Q: What does PBEsol on rescaled r²SCAN geometries give for interstitial hydrogen (H(i)) in titanium disilicide [Fddd, #70] (additional low-energy H_i geometry, neighbours Si ×2 and Ti ×2, nearest pristine-lattice Si site at 1.50 Å) (remark: not checked against measurements)?
A: The relative energy (above r2SCAN's most stable site, which has H next to 2 Si and 2 Ti; without zero-point energy) is 0.11 eV.